Simulation summary

tetragonal AuBe8Ge7As16 [I-4, #82], (123) surface / DFT (r2SCAN) / surface formation energy: 0.98 J m⁻²
tetragonal FeCo3Ga4 [P4/mmm, #123], (111) surface / DFT (r2SCAN) / surface formation energy: 1.72 J m⁻²
monoclinic KMgAsO4 [P21, #4], (100) surface / DFT (r2SCAN) / surface formation energy: 0.44 J m⁻²
tetragonal Sc4ZrN4 [I4/m, #87], (310) surface / r²SCAN+rVV10 / surface formation energy: 1.69 J m⁻²
trigonal Ba8Pt8MoTe7O48 [P312, #149], (0001) surface / DFT (r2SCAN) (remark: may be polar) / surface formation energy: 1.70 J m⁻²
orthorhombic Sr3Pd4Sb4 [Immm, #71], (101) surface / DFT (r2SCAN) / surface formation energy: 0.76 J m⁻²
tetragonal Ag2CuAsSe4 [I-4, #82], (114) surface / DFT (r2SCAN) / surface formation energy: 0.32 J m⁻²
Ni7Si3 [C2/m], (510) surface, no spin / DFT (r2SCAN) / surface formation energy: 1.86 J m⁻²
orthorhombic YVO3 [Pnma, #62], (100) surface / r²SCAN+U+rVV10 / surface formation energy: 1.76 J m⁻²
tetragonal Tl2ZnGeTe4 [I-42m, #121], (110) surface / r²SCAN+rVV10 (remark: may be polar) / surface formation energy: 0.56 J m⁻²
TlSb [C2/m], (60-1) surface / RPBE / surface formation energy: 0.04 J m⁻²
trigonal GdCrTeO6 [P-31c, #163], (0001) surface / r²SCAN+U / surface formation energy: 1.50 J m⁻²
orthorhombic AlGe [Pbca, #61], (102) surface / DFT (r2SCAN) / surface formation energy: 0.90 J m⁻²
monoclinic Sr2RuNbO6 [P21/c, #14], (112) surface / DFT (r2SCAN) / surface formation energy: 1.38 J m⁻²
hexagonal PrNiZn [P-62m, #189], (11-21) surface, spin polarization neglected / DFT (r2SCAN) / surface formation energy: 1.11 J m⁻²
WMo2O6 [P42/mnm], (100) surface / r²SCAN+U / surface formation energy: 1.54 J m⁻²
triclinic AgCuZnSiTeS3 [P1, #1], (100) surface / DFT (r2SCAN) / surface formation energy: 0.38 J m⁻²
orthorhombic Sc3ZnGa2 [Cmcm, #63], (112) surface / DFT (r2SCAN) / surface formation energy: 1.37 J m⁻²
orthorhombic Hf6Zr3N [Cmc21, #36], (061) surface / DFT (r2SCAN) / surface formation energy: 1.97 J m⁻²
Ba4Sn11OsO16 [P1], (010) surface / DFT (r2SCAN) / surface formation energy: 0.34 J m⁻²
NaCl-type ZrAs, (100) surface / DFT (r2SCAN) / surface formation energy: 0.66 J m⁻²
hexagonal Pd2BiSb [P-6m2, #187], (11-20) surface / r²SCAN+rVV10 / surface formation energy: 0.97 J m⁻²
rhombohedral Sr9Ca17CdO27 [R3m, #160], (11-23) surface / DFT (r2SCAN) (remark: perhaps lowered by a distortion) / surface formation energy: 1.50 J m⁻²
tetragonal PrCoSbH [P4/nmm, #129], (112) surface / DFT (r2SCAN) / surface formation energy: 0.95 J m⁻²